Simulation summary

elemental iron (Im-3m, No. 229), pure shear stress on the (110) plane in the [1-11] direction; DFT (PBEsol); shortest Fe-Fe distance (among the unstrained crystal's neighbours, at the highest stress): 2.38 Å; longest Fe-Fe distance (among the unstrained crystal's neighbours, at the highest stress): 3.07 Å